1. cubic Sr6In2NF (space group #225), Ga_In, substituted fraction x = 1/8: r2SCAN unit-cell edge length a 10.56 angstrom, avg. dopant–NN distance (12 neighbors) 3.711 angstrom, atomic volume change ΔΩ/Ω_0 -0.520 %
2. orthorhombic Ni5Si (space group #59): r2SCAN unit-cell edge length a 3.485 angstrom, cell length b 7.345 angstrom, unit cell dimension c 4.895 angstrom, ρ_calc 8.522 g/cm3, mean nearest-neighbour distance 2.422 angstrom, minimum nearest-neighbour distance 2.397 angstrom
3. orthorhombic In4Ga4As3Sb5 (space group #25), Sn_Sb (site 2 of 5), substituted fraction x = 1/10: r2SCAN unit-cell edge length a 4.350 angstrom, cell length b 4.329 angstrom, unit cell dimension c 25.01 angstrom, avg. dopant–NN distance (4 neighbors) 2.714 angstrom, atomic volume change ΔΩ/Ω_0 -0.207 %
4. Mg2SiO4 (space group Cmc21), Mn substituting for Si, 1 in 6: HSE06 unit-cell edge length a 2.773 angstrom, cell length b 9.399 angstrom, unit cell dimension c 9.400 angstrom, avg. dopant–NN distance (6 neighbors) 1.897 angstrom, atomic volume change ΔΩ/Ω_0 1.228 %
5. triclinic Si7C4Ge3 (space group #1), B_C (site 1 of 4), substituted fraction x = 1/8: PBEsol unit-cell edge length a 3.268 angstrom, cell length b 4.887 angstrom, unit cell dimension c 12.71 angstrom, avg. dopant–NN distance (4 neighbors) 1.965 angstrom, atomic volume change ΔΩ/Ω_0 1.204 %
6. monoclinic In2MnHf2S6 (space group #12): r2SCAN unit-cell edge length a 6.362 angstrom, cell length b 11.05 angstrom, unit cell dimension c 7.775 angstrom, ρ_calc 5.255 g/cm3, mean nearest-neighbour distance 2.650 angstrom, conventional unit-cell parameter β 105.3 deg
7. Sb4SeTe5, 2D sheet: PBEsol unit-cell edge length a 4.197 angstrom, cell length b 7.265 angstrom, separation of the outermost nuclei along the surface normal 7.345 angstrom
8. SrInBi2 (space group P4/mmm): r2SCAN unit-cell edge length a 5.067 angstrom, unit cell dimension c 4.872 angstrom
9. rhombohedral Ba2SrV2O8 (space group #166): HSE06 unit-cell edge length a 5.762 angstrom, unit cell dimension c 20.96 angstrom
10. monoclinic SrGa4O7 (space group #15), Sc_Ga (site 2 of 2), substituted fraction x = 1/8: HSE06 unit-cell edge length a 13.60 angstrom, cell length b 9.319 angstrom, unit cell dimension c 5.747 angstrom, avg. dopant–NN distance (4 neighbors) 1.959 angstrom, atomic volume change ΔΩ/Ω_0 2.196 %
11. CaF2 (space group Pnma), Gd substituting for Ca, 1 in 8: PBEsol unit-cell edge length a 5.962 angstrom, cell length b 3.588 angstrom, unit cell dimension c 7.005 angstrom, avg. dopant–NN distance (7 neighbors) 2.390 angstrom, atomic volume change ΔΩ/Ω_0 2.405 %
12. tetragonal La4Rh (space group #141), Ca_La, substituted fraction x = 1/24: r2SCAN unit-cell edge length a 8.895 angstrom, unit cell dimension c 8.779 angstrom, average distance from the dopant atom to the nearest neighboring atom 2.889 angstrom, atomic volume change ΔΩ/Ω_0 0.183 %
13. orthorhombic Al4NPAs2 (space group #25), C_N, substituted fraction x = 1/4: r2SCAN unit-cell edge length a 3.668 angstrom, cell length b 7.587 angstrom, unit cell dimension c 5.341 angstrom, avg. dopant–NN distance (4 neighbors) 2.003 angstrom, atomic volume change ΔΩ/Ω_0 0.479 %
14. MgSc4Ag5 (space group P4/mmm): r2SCAN unit-cell edge length a 3.387 angstrom, unit cell dimension c 17.09 angstrom
15. trigonal Nb2W2S5Te3 (space group #156), vanadium dopant on a Nb site (site 2 of 2), substituted fraction x = 1/6: r2SCAN+D3(BJ) unit-cell edge length a 3.360 angstrom, unit cell dimension c 26.05 angstrom, avg. dopant–NN distance (3 neighbors) 2.368 angstrom, atomic volume change ΔΩ/Ω_0 -0.434 %
16. monoclinic Cd2Nb2O7 (space group #12): r2SCAN unit-cell edge length a 6.823 angstrom, cell length b 9.338 angstrom, unit cell dimension c 5.447 angstrom, ρ_calc 5.094 g/cm3, mean nearest-neighbour distance 1.927 angstrom, conventional unit-cell parameter β 100.9 deg; vs expt.: Cd2Nb2O7 (cubic, Fd-3m): density = 6.28 g/cm³ (298 K)
17. LiZrPtGa (space group F-43m): r2SCAN unit-cell edge length a 6.310 angstrom
18. tetragonal BaAu2O2 (space group #141): r2SCAN unit-cell edge length a 6.006 angstrom, unit cell dimension c 10.61 angstrom
19. orthorhombic Sr2SnO4 (space group #64), W_Sn, substituted fraction x = 1/4: r2SCAN unit-cell edge length a 5.658 angstrom, cell length b 12.49 angstrom, unit cell dimension c 5.851 angstrom, avg. dopant–NN distance (6 neighbors) 2.034 angstrom, atomic volume change ΔΩ/Ω_0 -0.647 %
20. monoclinic MgSc2ZrO (space group #10), F_O, substituted fraction x = 1/6: r2SCAN unit-cell edge length a 4.441 angstrom, cell length b 4.435 angstrom, unit cell dimension c 4.603 angstrom, avg. dopant–NN distance (6 neighbors) 2.315 angstrom, atomic volume change ΔΩ/Ω_0 1.024 %
21. trigonal AgCu4Al3 (space group #156): r2SCAN unit-cell edge length a 2.752 angstrom, unit cell dimension c 16.79 angstrom, ρ_calc 6.681 g/cm3, mean nearest-neighbour distance 2.588 angstrom, minimum nearest-neighbour distance 2.499 angstrom
22. V4AgGaC2 (space group P-6m2): r2SCAN unit-cell edge length a 2.915 angstrom, unit cell dimension c 13.19 angstrom, ρ_calc 6.935 g/cm3, mean nearest-neighbour distance 2.194 angstrom, minimum nearest-neighbour distance 1.989 angstrom
23. α-MoB2 (space group P6/mmm), Li substituting for Mo, 1 in 18: r2SCAN (remark: doubtful: the k-mesh, or the interpolation on it, may be too coarse) unit-cell edge length a 3.026 angstrom, unit cell dimension c 3.285 angstrom, avg. dopant–NN distance (12 neighbors) 2.352 angstrom
24. tetragonal Ba2TiRuO6 (space group #123): r2SCAN unit-cell edge length a 3.978 angstrom, unit cell dimension c 8.043 angstrom
25. Mo4S5Se2Te, Sb_Se (site 2 of 2) in a sheet, substituted fraction x = 1/8: HSE06 unit-cell edge length a 3.220 angstrom, cell length b 11.15 angstrom, separation of the outermost nuclei along the surface normal 3.693 angstrom, avg. dopant–NN distance (3 neighbors) 2.772 angstrom, relative change in area per atom -0.054 %
26. γ-TiAl (space group P4/mmm), Ag substituting for Ti, 1 in 16: r2SCAN unit-cell edge length a 2.824 angstrom, unit cell dimension c 4.038 angstrom, avg. dopant–NN distance (12 neighbors) 2.845 angstrom, atomic volume change ΔΩ/Ω_0 0.302 %
27. rhombohedral Ti8PbO9 (space group #160), dopant pair: middle: r2SCAN unit-cell edge length a 8.914 angstrom, unit cell dimension c 16.95 angstrom, shortest Pb–Pb distance 5.147 angstrom
28. tetragonal SrScP (space group #129): r2SCAN unit-cell edge length a 4.194 angstrom, unit cell dimension c 9.770 angstrom, ρ_calc 3.161 g/cm3, mean nearest-neighbour distance 2.872 angstrom, minimum nearest-neighbour distance 2.673 angstrom
29. trigonal InGa2As3 (space group #157), Ge_As (next to 4 Ga), substituted fraction x = 1/18: r2SCAN unit-cell edge length a 7.095 angstrom, unit cell dimension c 6.762 angstrom, avg. dopant–NN distance (4 neighbors) 2.447 angstrom, atomic volume change ΔΩ/Ω_0 -0.013 %
30. orthorhombic InAlPSb (space group #17): HSE06 unit-cell edge length a 6.016 angstrom, cell length b 6.023 angstrom, unit cell dimension c 6.000 angstrom
31. UPbO4 (space group Pbcm), Ca substituting for Pb, 1 in 4: PBEsol unit-cell edge length a 5.473 angstrom, cell length b 7.897 angstrom, unit cell dimension c 8.124 angstrom, avg. dopant–NN distance (3 neighbors) 2.410 angstrom, atomic volume change ΔΩ/Ω_0 -2.825 %
32. orthorhombic Co4Pd3 (space group #71): PBEsol unit-cell edge length a 2.622 angstrom, cell length b 3.518 angstrom, unit cell dimension c 18.80 angstrom, ρ_calc 10.63 g/cm3, mean nearest-neighbour distance 2.443 angstrom, minimum nearest-neighbour distance 2.350 angstrom